{"compound": "Li2Mg3SnTe2", "space_group": "R-3m", "method": "hybrid DFT (HSE06)", "calculated energy gap [eV]": 0.71}
{"compound": "Ba2AlAsO6", "space_group": "Fm-3m", "method": "DFT (r2SCAN)", "formation energy [eV atom⁻¹]": -2.53}
{"compound": "Ag2ZnHfTe4", "space_group": "P-42m", "method": "r2SCAN+rVV10", "magnetic moment per atom [μB per atom]": 0.00}
{"compound": "BaB2O4", "space_group": "P21/c", "system": "start: r²SCAN", "method": "G₀W₀@r2SCAN", "minimum direct gap from r²SCAN-based G₀W₀ [eV]": 8.53, "r2SCAN-based G0W0 direct–fundamental gap difference [eV]": 0.06}
{"compound": "SrCdAsH", "space_group": "R-3m", "method": "r2SCANh", "magnetic moment per atom [μB per atom]": 0.00}
{"compound": "Cs2PdF5", "space_group": "P4/mmm", "method": "DFT (r2SCAN)", "atomic volume [A^3/atom]": 22.0}
{"compound": "MoSi2N4", "space_group": "P63/mmc", "method": "r2SCAN+rVV10", "G-modulus [GPa]": 99, "elastic modulus [GPa]": 240}
{"compound": "Sr2CoH5", "space_group": "I4mm", "method": "DFT-PBE", "atomic volume [A^3/atom]": 13.0}